DFT results

According to r2SCAN meta-GGA, Ni2RhSe2 in P-1 has a CIE 1976 lightness of 82, an a* coordinate in CIELAB color space of 0.00, a b* coordinate in CIELAB colour space of 4 and a C*$_{ab}$ of 4. According to r2SCAN meta-GGA, the lanthanum copper arsenide LaCu$_2$As$_2$ in P4/nmm has a CIE 1976 lightness of 77, an a* coordinate in CIELAB color space of 0.00, a b* coordinate in CIELAB colour space of -2 and a C*$_{ab}$ of 2. According to r2SCAN meta-GGA, intermetallic Pd$_{12}$Cu$_3$Al in P4/mmm has a CIE 1976 lightness of 85, an a* coordinate in CIELAB color space of 1, a b* coordinate in CIELAB colour space of 3 and a C*$_{ab}$ of 3. At the r²SCAN+rVV10 level, Sc4SnTe3 in I4/mmm shows a CIE 1976 lightness of 68, an a* coordinate in CIELAB color space of 0.00, a b* coordinate in CIELAB colour space of 1 and a C*$_{ab}$ of 1. At the r2SCAN meta-GGA level, intermetallic MgCo$_2$Al$_9$ in P6/mmm shows a CIE 1976 lightness of 81, an a* coordinate in CIELAB color space of -3, a b* coordinate in CIELAB colour space of -3 and a C*$_{ab}$ of 4. At the r2SCAN meta-GGA level, La$_8$N$_3$O$_5$ in R$\bar{3}$m shows a CIE 1976 lightness of 70, an a* coordinate in CIELAB color space of 35, a b* coordinate in CIELAB colour space of 70 and a C*$_{ab}$ of 78. At the r2SCAN meta-GGA level, Bi$_2$Ge$_2$MgPt$_7$ in I4/mmm shows a CIE 1976 lightness of 83, an a* coordinate in CIELAB color space of 0.00, a b* coordinate in CIELAB colour space of -1 and a C*$_{ab}$ of 1. According to r2SCAN meta-GGA, intermetallic Ti$_3$Rh$_4$Au in P4/mmm has a CIE 1976 lightness of 80, an a* coordinate in CIELAB color space of 3, a b* coordinate in CIELAB colour space of -2 and a C*$_{ab}$ of 3. At the r²SCAN+rVV10 level, Ba2ScSe6Ta in R-3m, no. 166 shows a CIE 1976 lightness of 62, an a* coordinate in CIELAB color space of 2, a b* coordinate in CIELAB colour space of 11 and a C*$_{ab}$ of 11. At the r2SCAN meta-GGA level, intermetallic Ca$_2$IrGa$_3$ in R$\bar{3}$m shows a CIE 1976 lightness of 80, an a* coordinate in CIELAB color space of 2, a b* coordinate in CIELAB colour space of 12 and a C*$_{ab}$ of 12. According to r2SCAN meta-GGA, Al$_2$CuIr$_2$MgTi$_2$ in P$\bar{4}$m2 has a CIE 1976 lightness of 79, an a* coordinate in CIELAB color space of -4, a b* coordinate in CIELAB colour space of 7 and a C*$_{ab}$ of 8. At the r2SCAN meta-GGA level, hexagonal barium titanium sulfide in P6$_3$/mmc shows a CIE 1976 lightness of 61, an a* coordinate in CIELAB color space of 4, a b* coordinate in CIELAB colour space of 6 and a C*$_{ab}$ of 7. At the r2SCAN meta-GGA level, niobium gallium carbide MAX phase in P6$_3$/mmc shows a CIE 1976 lightness of 75, an a* coordinate in CIELAB color space of -1, a b* coordinate in CIELAB colour space of -1 and a C*$_{ab}$ of 1. At the r2SCAN meta-GGA level, the palladium platinum phosphide Pd$_2$Pt$_2$P in Ccc2 shows a CIE 1976 lightness of 79, an a* coordinate in CIELAB color space of 1, a b* coordinate in CIELAB colour space of 8 and a C*$_{ab}$ of 8. According to r2SCAN meta-GGA, intermetallic Sr$_2$Pt$_5$Ag$_5$ in Pmmm has a CIE 1976 lightness of 81, an a* coordinate in CIELAB color space of 1, a b* coordinate in CIELAB colour space of 3 and a C*$_{ab}$ of 3. At the r2SCAN meta-GGA level, ScHf2Rh5 in Pbam shows a CIE 1976 lightness of 77, an a* coordinate in CIELAB color space of 1, a b* coordinate in CIELAB colour space of 5 and a C*$_{ab}$ of 5.